Computed values

GaN with dual cation substitution by Zn (16.7%) and Si (16.7%) in the layered-hexagonal (h-BN-type) phase, layers held planar (clamped to the wurtzite phase's (0001) plane at 0% biaxial strain, one quasi-random Ga32Zn8Si8N48 cell) was studied in r2SCAN (remark: the same calculation in HSE06 missed its lab check), where its calculated band-gap energy (counting any defect levels) equals 1.85 eV.
Within r2SCAN, Mn migration by the interstitial mechanism in alpha-Al2O3 (R-3c) (path: the lowest for long-range travel within one plane, charge +1) (remark: a change of spin could lower the barrier; not checked against measurements) is found to have an activation barrier for hopping of 2.73 eV.
Within HSE06 on r²SCAN geometries, an O atom (bonded to 2 In and 1 Ga; 3.39 Å from the defect) at an O vacancy (charge +2; the missing O was bonded to 2 In and 1 Ga; nearest metals Ga at 1.9 Å, In at 2.5 Å, In at 2.8 Å, In at 3.2 Å and In at 3.6 Å) in a-In-Ga-O (cation ratio In:Ga = 2:1) (remark: such values missed their lab check; a learned potential made the glass; includes a lasting rearrangement of the glass) is found to have an oxygen-17 quadrupolar coupling C_Q of 5.45 MHz.
Within HSE06+D3(BJ)//r²SCAN+rVV10, Co_4/GaN(10-10) (clean surface) (lowest form found, unreacted with the surface) (remark: the same calculation in r2SCAN+rVV10 missed its lab check; the flat form isn't level) is found to have a binding energy per atom relative to free atoms (positive = bound) of 2.71 eV and an energy to split into supported clusters of 2 and 2 atoms of 1.23 eV.
Within HISS, a Pd-on-In substitution (Pd_In) in cubic In2O3 (on the In site with 6 O neighbours at a mean 2.18 Å, net spin 0 μB at charge +1 and 1 μB at charge 0) is found to have a ΔQ (+1/0) of 2.28 amu^½ Å and a maximum ionic displacement between the +1 and 0 charge states of 0.27 Å.
Within TASK, substitutional W on the Hf site near the interface of amorphous HfO2 on monolayer WSe2 (3.4 Å into the amorphous HfO2 from interface 1, at a site bonded to 6 O) (remark: one site in one model; one charge is only metastable; the glass itself may hold the carrier; the same calculation in HSE06 missed its lab check) is found to have an ε(-1/-2) − E_VBM (monolayer WSe2) of 2.34 eV.
Randomly placed As atoms on Ru sites in Ru (P63/mmc) (12.0 per 100 lattice sites) was studied in PBEsol, where its minimum interatomic distance r_min for As-As pairs equals 2.77 Å, its shortest As–Ru distance equals 2.39 Å and its minimum interatomic distance r_min for Ru-Ru pairs equals 2.52 Å.
Within harmonic transition-state theory on RPBE//rev-vdW-DF2, the reaction IrCp(CO)2* → IrCp(CO)* + CO* on Ir(211) precovered with 7.7 O per nm² (1.82 nm² cell) (remark: an adsorbed state may be short-lived; may be too fast, as any rise to the separated fragments isn't counted; the reactant is unbound in this method, so this means little) is found to have a lg(k_fwd/s⁻¹) at 200 °C of 10.1, a lg(k_fwd/s⁻¹) at 300 °C of 10.4 and a lg(k_fwd/s⁻¹) at 400 °C of 10.6.
Within rev-vdW-DF2, an ordered monolayer of the alcohol C4H10O (R-OH → RO* + ½ H2, R = butyl) on pristine Rh(111) (5.36 molecules per nm², 1 per cell) (remark: this kind of calculation missed its lab check) is found to have a coating thickness t (highest atom of the surface before coating to highest atom of the monolayer, H ignored) of 6.0 Å.
Within rev-vdW-DF2, F absorbed interstitially just beneath the CoSi(100) surface with Co/Si termination (the most weakly bound atom of an adsorbed layer of 5.1 F atoms/nm² (4 per cell), with the others left on the surface, most stable site 2.15 to 4.3 Å deep) (remark: metastable, as a structure with a displaced host atom lies lower) is found to have a F vibrational frequency (lowest of three modes, frozen lattice) of 209 1/cm, a second lowest of the three F normal-mode frequencies in a rigid host of 348 1/cm and a vibrational wavenumber of F in the frozen host (highest of its three modes) of 491 1/cm.
Within r²SCAN on HSE06 geometries, a Ge–Hf defect pair (Ge_Y–Hf_Y) in cubic Y2O3 (Ia-3) (charge -1, spin 1/2, on the Y site with 6 O at a mean 2.28 Å and the Y site with 6 O at a mean 2.28 Å, about C1 symmetry, nucleus: Ge with 2 O at 1.91 to 1.95 Å, part of the defect and with the most spin) (remark: the isotropic part lacks core polarization) is found to have a ⁷³Ge Fermi contact hyperfine interaction of -58.0 MHz and a uniaxial part (A∥ − A_iso)/2 of the Ge-73 hyperfine tensor of -29.6 MHz.
Within r²SCAN+rVV10, one Ar atom in a-SiOₓ (x = 1.5, Si44O66 model) (at one cell's bottleneck, in a ring of 7 Si and 5 O atoms, centred 2.28 Å from the nearest atom of the undisturbed glass, closest contact Ar to O 2.66 Å, at the transition state) (remark: the glass is a bond-switching model; the top is approximate, as no saddle converged) is found to have an Ar Bader charge of -0.02 e, a max. glass-atom displacement of 0.43 Å and a strain energy E_strain of the host glass of 0.53 eV.